| Formula | Case | Method | Remark | Result |
|---|---|---|---|---|
| amorphous ternary oxide containing gallium and zinc in a mole ratio of 1 to 5 | Zn atom (neighbours O at 1.96, 1.99 and 2.02 Å; H at 1.70 Å; nearest metal Zn at 2.80 Å; 1.7 Å from the defect) at interstitial H (charge -1; as H on metal; nearest metals Zn at 1.7 Å, Zn at 1.8 Å, Zn at 2.6 Å, Zn at 3.3 Å and Zn at 3.3 Å) | HSE06 ΔSCF on r2SCAN geometries | not checked against measurements; a learned potential made the glass; usually not the lowest form at this charge; without the cell's charged background, about 0.2 eV higher per unit of positive charge | core-level Zn 2p binding-energy shift (relative to its element's mean in the defect-free film) 0.07 eV |
| a-InGaZnO4 cooled at a rate of 3 × 10¹² K/s | Zn atom (neighbours O at 1.88, 1.89, 2.01 and 2.36 Å; nearest metal In at 3.13 Å), defect-free, quenched sample 3 | r2SCAN ΔSCF | not checked against measurements; a learned potential made the glass | core-level Zn 2p binding-energy shift (relative to its element's mean in the defect-free film) 0.16 eV |
| amorphous ternary oxide containing gallium and zinc in a mole ratio of 2 to 1 | random atom, defect-free | LAK ΔSCF on r2SCAN geometries | not checked against measurements; a learned potential made the glass | core-level Zn 2p binding-energy shift (relative to its element's mean in the defect-free film, highest of 4 sites) 0.10 eV; scatter (1σ) of the core-level Zn 2p binding-energy shift (over 4 sites) 0.12 eV |
| amorphous In3GaZn2O8 capped with amorphous HfO2 | Zn atom (bonded to 5 O at 1.90 to 2.16 Å; 6.9 Å into the amorphous In3GaZn2O8 from the interface) in a stack | PBEsol ΔSCF on HSE06 geometries | atoms' shifts narrowly missed their lab check; one small model of the interface | core-level Zn 2p binding-energy shift (relative to the mean line inside the amorphous In3GaZn2O8) -0.19 eV; initial-state part of the Zn 2p shift (relative to the mean line inside the amorphous In3GaZn2O8) -0.25 eV; final-state (screening) part of the Zn 2p shift (relative to the mean line inside the amorphous In3GaZn2O8) 0.06 eV |
| amorphous mixed oxide of indium, gallium and zinc in the atomic proportions 3:1:2 | Zn atom (neighbours O at 1.92, 1.95, 1.96 and 2.00 Å; nearest metal Zn at 2.80 Å), defect-free, quenched sample 4 | LAK ΔSCF on r2SCAN geometries | not checked against measurements; a learned potential made the glass | core-level Zn 2p binding-energy shift (relative to its element's mean in the defect-free film) -0.13 eV |
| amorphous Al2O3 on amorphous InGa3Zn2O8 | Zn atom (bonded to 4 O at 1.87 to 2.26 Å; 2.3 Å from the defect's centre; 0.8 Å into the amorphous InGa3Zn2O8 from the interface) at a Ga vacancy with added 2 H (charge -1; 2.4 Å into the amorphous InGa3Zn2O8 from the interface) in a stack | PBEsol ΔSCF on HSE06 geometries | atoms' shifts narrowly missed their lab check; one small model of the interface; includes a wider rearrangement of the stack | core-level Zn 2p binding-energy shift (relative to the mean line inside the amorphous InGa3Zn2O8 without the defect) 0.10 eV; initial-state part of the Zn 2p shift (relative to the mean line inside the amorphous InGa3Zn2O8 without the defect) -0.07 eV; final-state (screening) part of the Zn 2p shift (relative to the mean line inside the amorphous InGa3Zn2O8 without the defect) 0.17 eV |
| amorphous In-Zn oxide (In:Zn = 1:1) | Zn atom (neighbours O at 1.96, 1.97 and 2.14 Å; H at 1.63 Å; nearest metal Zn at 2.90 Å; 1.63 Å from the defect) at interstitial H (charge -1; as H on metal; nearest metals Zn at 1.6 Å, Zn at 1.8 Å, In at 2.6 Å, In at 2.8 Å and Zn at 3.2 Å) | LAK ΔSCF on r2SCAN geometries | not checked against measurements; a learned potential made the glass; usually not the lowest form at this charge; includes a lasting rearrangement of the glass; without the cell's charged background, about 0.2 eV higher per unit of positive charge | core-level Zn 2p binding-energy shift (relative to its element's mean in the defect-free film) 0.24 eV |
| amorphous InGaZnO4 capped with amorphous HfO2 | Zn atom (bonded to 5 O at 1.98 to 2.25 Å; 6.8 Å into the amorphous InGaZnO4 from the interface) in a stack | HSE06 ΔSCF | atoms' shifts narrowly missed their lab check; one small model of the interface | core-level Zn 2p binding-energy shift (relative to the mean line inside the amorphous InGaZnO4) 0.02 eV |
| amorphous In-Zn oxide (In:Zn = 1:5) | Zn atom (with a share of the trapped electrons; neighbours O at 1.94, 1.98 and 2.06 Å; nearest metal In at 2.85 Å; 4.37 Å from the defect) at interstitial H (charge -1; as a hydroxyl; nearest metals Zn at 2.3 Å, Zn at 2.4 Å, Zn at 2.4 Å, Zn at 2.5 Å and In at 2.8 Å) | r2SCAN ΔSCF | not checked against measurements; a learned potential made the glass; it may ionize in a larger cell; metals trap two of the electrons, and in HSE06 such forms are almost never as stable as charge +1; without the cell's charged background, about 0.2 eV higher per unit of positive charge | core-level Zn 2p binding-energy shift (relative to its element's mean in the defect-free film) -0.11 eV |
| amorphous ternary oxide containing indium and zinc in a mole ratio of 1 to 3 | Zn atom (neighbours O at 1.94, 1.96 and 1.97 Å; H at 1.74 Å; nearest metal Zn at 3.03 Å; 1.74 Å from the defect) at an O vacancy holding one H (charge +1; as H on metal; the missing O was bonded to 1 In and 3 Zn; nearest metals Zn at 1.9 Å, In at 2.1 Å, Zn at 2.3 Å, Zn at 2.8 Å and Zn at 3.2 Å) | r2SCAN ΔSCF | not checked against measurements; a learned potential made the glass; without the cell's charged background, about 0.2 eV higher per unit of positive charge | core-level Zn 2p binding-energy shift (relative to its element's mean in the defect-free film) 0.45 eV |
| amorphous mixed oxide of indium, gallium and zinc in the atomic proportions 3:1:1 | Zn atom (with a share of the trapped electrons; neighbours O at 1.89, 1.98 and 2.27 Å; nearest metal Ga at 2.33 Å; 1.76 Å from the defect) at an O vacancy holding one H (charge -1; as H on metal; the missing O was bonded to 2 In and 1 Zn; nearest metals Ga at 1.1 Å, Zn at 1.8 Å, Zn at 2.0 Å, In at 3.3 Å and Zn at 3.4 Å) | HSE06 ΔSCF on r2SCAN geometries | not checked against measurements; a learned potential made the glass; it may ionize in a larger cell; metals trap two of the electrons, and in HSE06 such forms are almost never as stable as charge +1; without the cell's charged background, about 0.2 eV higher per unit of positive charge | core-level Zn 2p binding-energy shift (relative to its element's mean in the defect-free film) -0.16 eV |
| amorphous mixed oxide of indium, gallium and zinc in the atomic proportions 4:2:3 | Zn atom (neighbours O at 1.88, 2.00, 2.03 and 2.03 Å; nearest metal Zn at 2.74 Å), defect-free, quenched sample 2 | r2SCAN ΔSCF | not checked against measurements; a learned potential made the glass | core-level Zn 2p binding-energy shift (relative to its element's mean in the defect-free film) 0.24 eV |
| amorphous mixed oxide of indium, gallium and zinc in the atomic proportions 2:1:1 | Zn atom (neighbours O at 1.91, 1.91 and 1.98 Å; H at 1.74 Å; nearest metal Zn at 3.03 Å; 1.74 Å from the defect) at an O vacancy holding one H (charge +1; as H on metal; the missing O was bonded to 3 In and 1 Zn; nearest metals Zn at 1.9 Å, In at 2.1 Å, In at 2.5 Å, In at 2.6 Å and Zn at 3.5 Å) | HSE06 ΔSCF on r2SCAN geometries | not checked against measurements; a learned potential made the glass; without the cell's charged background, about 0.2 eV higher per unit of positive charge | core-level Zn 2p binding-energy shift (relative to its element's mean in the defect-free film) 0.26 eV |
| amorphous In3GaZn2O8 capped with amorphous Al2O3 | Zn atom (bonded to 5 O at 1.95 to 2.26 Å; 4.8 Å into the amorphous In3GaZn2O8 from the interface) in a stack | PBEsol ΔSCF on HSE06 geometries | atoms' shifts narrowly missed their lab check; one small model of the interface | core-level Zn 2p binding-energy shift (relative to the mean line inside the amorphous In3GaZn2O8) 0.20 eV; initial-state part of the Zn 2p shift (relative to the mean line inside the amorphous In3GaZn2O8) -0.01 eV; final-state (screening) part of the Zn 2p shift (relative to the mean line inside the amorphous In3GaZn2O8) 0.21 eV |
| ZnO (zinc monoxide) | complex formed by substitutional Na on the Zn site and an O monovacancy, charge +1, atom: Zn with 3 O at 1.88 to 1.89 Å, 2.5 Å from the defect | PBEsol ΔSCF on r2SCAN geometries | such values missed their lab check, which had only other elements | core-level Zn 2p binding-energy shift (relative to the perfect crystal) 1.32 eV |
| amorphous In-Ga-Zn oxide (In:Ga:Zn = 1:3:6) | Zn atom (with a share of the trapped electrons; neighbours O at 1.90, 2.06 and 2.10 Å; nearest metal In at 2.58 Å; 5.87 Å from the defect) at an O vacancy holding one H (charge -1; as H on metal; the missing O was bonded to 1 In, 1 Ga and 1 Zn; nearest metals Ga at 2.1 Å, Zn at 2.3 Å, Zn at 3.1 Å, In at 3.4 Å and Zn at 3.5 Å) | HSE06 ΔSCF on r2SCAN geometries | not checked against measurements; a learned potential made the glass; it may ionize in a larger cell; metals trap two of the electrons, and in HSE06 such forms are almost never as stable as charge +1; without the cell's charged background, about 0.2 eV higher per unit of positive charge | core-level Zn 2p binding-energy shift (relative to its element's mean in the defect-free film) -0.23 eV |
| amorphous In-Ga-Zn oxide (In:Ga:Zn = 2:1:3) | Zn atom (neighbours O at 1.88, 1.91, 1.94 and 2.12 Å; nearest metal Ga at 2.88 Å; 2.39 Å from the defect) at interstitial H (charge +1; as a hydroxyl; nearest metals Zn at 2.4 Å, Zn at 2.4 Å, In at 2.7 Å, In at 2.8 Å and In at 2.8 Å) | HSE06 ΔSCF on r2SCAN geometries | not checked against measurements; a learned potential made the glass; without the cell's charged background, about 0.2 eV higher per unit of positive charge | core-level Zn 2p binding-energy shift (relative to its element's mean in the defect-free film) 0.11 eV |
| amorphous mixed oxide of indium, gallium and zinc in the atomic proportions 1:1:2 | Zn atom (neighbours O at 1.92, 2.00 and 2.06 Å; H at 1.65 Å; nearest metal Zn at 2.81 Å; 1.65 Å from the defect) at an O vacancy holding one H (charge +1; as H on metal; the missing O was bonded to 1 In and 2 Zn; nearest metals Zn at 1.8 Å, In at 2.0 Å, Zn at 2.8 Å, Zn at 2.9 Å and Zn at 3.0 Å) | HSE06 ΔSCF on r2SCAN geometries | not checked against measurements; a learned potential made the glass; without the cell's charged background, about 0.2 eV higher per unit of positive charge | core-level Zn 2p binding-energy shift (relative to its element's mean in the defect-free film) 0.41 eV |
| Si (elemental silicon) | complex formed by a Zn substitutional and Na in an interstitial position, charge -1, atom: Zn with 4 Si at 2.28 to 2.45 Å and 1 Na at 2.46 Å, part of the defect | r2SCAN ΔSCF | such values missed their lab check, which had only other elements; one k-point can split like atoms by about 0.3 eV | core-level Zn 2p binding-energy shift (relative to Zn on Si's site at charge -2) 0.49 eV; initial-state part of the Zn 2p shift (relative to Zn on Si's site at charge -2) 0.34 eV; final-state (screening) part of the Zn 2p shift (relative to Zn on Si's site at charge -2) 0.15 eV |
| amorphous mixed oxide of indium, gallium and zinc in the atomic proportions 2:2:1 | Zn atom (neighbours O at 1.94, 2.01, 2.06 and 2.13 Å; H at 1.91 Å; nearest metal Zn at 2.99 Å; 1.91 Å from the defect) at interstitial H (charge -1; as H on metal; nearest metals Zn at 1.9 Å, In at 1.9 Å, In at 2.1 Å, In at 3.2 Å and In at 3.3 Å) | r2SCAN ΔSCF | not checked against measurements; a learned potential made the glass; usually not the lowest form at this charge; without the cell's charged background, about 0.2 eV higher per unit of positive charge | core-level Zn 2p binding-energy shift (relative to its element's mean in the defect-free film) -0.35 eV |
| amorphous mixed oxide of indium, gallium and zinc in the atomic proportions 2:1:2 | Zn atom (neighbours O at 1.93, 1.95, 1.95 and 2.05 Å; nearest metal Zn at 2.78 Å), defect-free, quenched sample 4 | LAK ΔSCF on r2SCAN geometries | not checked against measurements; a learned potential made the glass | core-level Zn 2p binding-energy shift (relative to its element's mean in the defect-free film) 0.08 eV |
| amorphous ternary oxide containing gallium and zinc in a mole ratio of 1 to 1 | Zn atom (neighbours O at 1.88, 1.98 and 2.01 Å; H at 1.61 Å; nearest metal Zn at 3.15 Å; 1.61 Å from the defect) at an O vacancy holding one H (charge +1; as H on metal; the missing O was bonded to 1 Ga and 3 Zn; nearest metals Zn at 1.7 Å, Zn at 1.8 Å, Zn at 2.6 Å, Ga at 3.2 Å and Ga at 3.2 Å) | HSE06 ΔSCF on r2SCAN geometries | not checked against measurements; a learned potential made the glass; includes a lasting rearrangement of the glass; without the cell's charged background, about 0.2 eV higher per unit of positive charge | core-level Zn 2p binding-energy shift (relative to its element's mean in the defect-free film) 0.11 eV |
| amorphous mixed oxide of indium, gallium and zinc in the atomic proportions 1:4:1 | Zn atom (neighbours O at 1.91, 1.97, 2.11, 2.31 and 2.41 Å; nearest metal Ga at 2.86 Å), defect-free, quenched sample 1 | LAK ΔSCF on r2SCAN geometries | not checked against measurements; a learned potential made the glass | core-level Zn 2p binding-energy shift (relative to its element's mean in the defect-free film) 0.65 eV |
| amorphous In-Ga-Zn oxide (In:Ga:Zn = 1:1:4) | Zn atom (with a share of the trapped electrons; neighbours O at 1.97, 2.09 and 2.11 Å; nearest metal Zn at 2.42 Å; 1.53 Å from the defect) at an O vacancy holding one H (charge -1; as H on metal; the missing O was bonded to 4 Zn; nearest metals Zn at 1.5 Å, Zn at 1.7 Å, In at 2.1 Å, Zn at 2.7 Å and Zn at 3.3 Å) | LAK ΔSCF on r2SCAN geometries | not checked against measurements; a learned potential made the glass; it may ionize in a larger cell; metals trap two of the electrons, and in HSE06 such forms are almost never as stable as charge +1; without the cell's charged background, about 0.2 eV higher per unit of positive charge | core-level Zn 2p binding-energy shift (relative to its element's mean in the defect-free film) -0.34 eV |